Simulation summary

- orthorhombic titanium disilicide (TiSi<sub>2</sub>) (Cmcm), C49 (a < c < b), tension along [010] with the remaining stresses relaxed: DFT (r2SCAN) lateral strain ε<sub>lat</sub> parallel to [100] at 26.2% axial extension -3.3 %, lateral strain ε<sub>lat</sub> parallel to [100] at 27.5% axial extension -3.5 %
- ruthenium (Ru) (P6<sub>3</sub>/mmc), ordered substitutional alloy with Ir occupying 1/16 of the Ru sites, charge-neutral Ru<sub>15</sub>Ir cell with P-6m2 symmetry, under [0001] uniaxial tensile stress, remaining stresses zero: DFT (r2SCAN) transverse strain ε<sub>⊥</sub> orthogonal to [2-1-10] and the load under an applied tensile strain of 11% -1.9 %, transverse strain ε<sub>⊥</sub> orthogonal to [2-1-10] and the load under an applied tensile strain of 12.5% -2.1 %, transverse strain ε<sub>⊥</sub> orthogonal to [2-1-10] and the load under an applied tensile strain of 15% -2.6 %
- germanium (Ge) (Fd-3m), ordered substitutional alloy with As occupying 1/16 of the Ge sites, charge-neutral Ge<sub>15</sub>As cell with F-43m symmetry, under [111] uniaxial tensile stress, remaining stresses zero: DFT (r2SCAN) lateral strain ε<sub>lat</sub> parallel to [1-10] at 15% axial extension -1.8 %, lateral strain ε<sub>lat</sub> parallel to [1-10] at 17.5% axial extension -2.0 %, lateral strain ε<sub>lat</sub> parallel to [1-10] at 20% axial extension -2.2 %, lateral strain ε<sub>lat</sub> parallel to [1-10] at 22.5% axial extension -2.0 %
- cubic copper iodide (CuI) (F-43m), [111] tensile deformation with full transverse and shear relaxation: DFT (r2SCAN) transverse strain ε<sub>⊥</sub> orthogonal to [1-10] and the load under an applied tensile strain of 1% -0.3 %, transverse strain ε<sub>⊥</sub> orthogonal to [1-10] and the load under an applied tensile strain of 2.5% -0.7 %, transverse strain ε<sub>⊥</sub> orthogonal to [1-10] and the load under an applied tensile strain of 5% -1.3 %, transverse strain ε<sub>⊥</sub> orthogonal to [1-10] and the load under an applied tensile strain of 7.5% -1.9 %, transverse strain ε<sub>⊥</sub> orthogonal to [1-10] and the load under an applied tensile strain of 10% -2.4 %, transverse strain ε<sub>⊥</sub> orthogonal to [1-10] and the load under an applied tensile strain of 12.5% -2.8 %
- Cu (Fm-3m), ordered alloy with Au on 1 of 16 Cu sites, neutral Cu15Au cell of symmetry Im-3m, in tension along [110], other stresses relaxed: DFT (r2SCAN) transverse strain ε<sub>⊥</sub> orthogonal to [001] and the load under an applied tensile strain of 10% 2.4 %
- titanium nitride (TiN) (Fm-3m), ordered substitutional alloy with S occupying 1/8 of the N sites, neutral Ti8N7S cell of symmetry Fm-3m, in tension along [100], other stresses relaxed: DFT (r2SCAN) transverse strain ε<sub>⊥</sub> orthogonal to [010] and the load under an applied tensile strain of 1% -0.2 %, transverse strain ε<sub>⊥</sub> orthogonal to [010] and the load under an applied tensile strain of 2.5% -0.4 %, transverse strain ε<sub>⊥</sub> orthogonal to [010] and the load under an applied tensile strain of 5% -0.7 %, transverse strain ε<sub>⊥</sub> orthogonal to [010] and the load under an applied tensile strain of 7.5% -1.1 %, transverse strain ε<sub>⊥</sub> orthogonal to [010] and the load under an applied tensile strain of 10% -1.5 %, transverse strain ε<sub>⊥</sub> orthogonal to [010] and the load under an applied tensile strain of 12.5% -1.8 %
- AlN (P63mc), ordered alloy with B on 1 of 8 Al sites, wurtzite structure, neutral Al7BN8 cell of symmetry P3m1, in tension along [0001], other stresses relaxed: DFT (r2SCAN) (remark: the structure may change to another form before the highest stress) transverse strain ε<sub>⊥</sub> orthogonal to [2-1-10] and the load under an applied tensile strain of 19.1% -1.8 %, transverse strain ε<sub>⊥</sub> orthogonal to [2-1-10] and the load under an applied tensile strain of 20.3% -1.7 %, transverse strain ε<sub>⊥</sub> orthogonal to [2-1-10] and the load under an applied tensile strain of 21.6% -1.6 %
- tungsten (W) (Im-3m), ordered substitutional alloy with Cu occupying 1/16 of the W sites, uncharged W<sub>15</sub>Cu ordered cell, symmetry Pm-3m, pulled along [100] under uniaxial stress: DFT (r2SCAN) transverse strain ε<sub>⊥</sub> orthogonal to [010] and the load under an applied tensile strain of 13.8% -4.4 %, transverse strain ε<sub>⊥</sub> orthogonal to [010] and the load under an applied tensile strain of 15% -4.9 %, transverse strain ε<sub>⊥</sub> orthogonal to [010] and the load under an applied tensile strain of 16.2% -5.4 %, transverse strain ε<sub>⊥</sub> orthogonal to [010] and the load under an applied tensile strain of 17.5% -5.9 %
- orthorhombic zirconium disilicide (ZrSi<sub>2</sub>) (Cmcm), C49 phase (c < a < b setting), uniaxial tension along [100], lateral stresses relaxed: DFT (r2SCAN) lateral strain ε<sub>lat</sub> parallel to [010] at 1% axial extension -0.3 %, lateral strain ε<sub>lat</sub> parallel to [010] at 2.5% axial extension -0.8 %, lateral strain ε<sub>lat</sub> parallel to [010] at 5% axial extension -1.6 %, lateral strain ε<sub>lat</sub> parallel to [010] at 7.5% axial extension -2.1 %
- orthorhombic hafnium disilicide (HfSi<sub>2</sub>) (Cmcm), C49 phase (c < a < b setting), uniaxial tension along [001], lateral stresses relaxed: DFT (r2SCAN) transverse strain ε<sub>⊥</sub> orthogonal to [100] and the load under an applied tensile strain of 1% -0.3 %, transverse strain ε<sub>⊥</sub> orthogonal to [100] and the load under an applied tensile strain of 2.5% -0.6 %, transverse strain ε<sub>⊥</sub> orthogonal to [100] and the load under an applied tensile strain of 5% -1.3 %, transverse strain ε<sub>⊥</sub> orthogonal to [100] and the load under an applied tensile strain of 7.5% -2.2 %, transverse strain ε<sub>⊥</sub> orthogonal to [100] and the load under an applied tensile strain of 10% -2.8 %
- cubic quicklime (CaO) (Fm-3m), [110] tensile deformation with full transverse and shear relaxation: DFT (r2SCAN) lateral strain ε<sub>lat</sub> parallel to [001] at 15% axial extension -3.5 %
- ZnS (P63mc), wurtzite structure, in tension along [2-1-10], other stresses relaxed: DFT (r2SCAN) lateral strain ε<sub>lat</sub> parallel to [0001] at 15% axial extension -3.1 %, lateral strain ε<sub>lat</sub> parallel to [0001] at 17.5% axial extension -3.9 %, lateral strain ε<sub>lat</sub> parallel to [0001] at 20% axial extension -4.6 %, lateral strain ε<sub>lat</sub> parallel to [0001] at 22.5% axial extension -5.3 %, lateral strain ε<sub>lat</sub> parallel to [0001] at 25% axial extension -5.9 %, lateral strain ε<sub>lat</sub> parallel to [0001] at 27.5% axial extension -6.6 %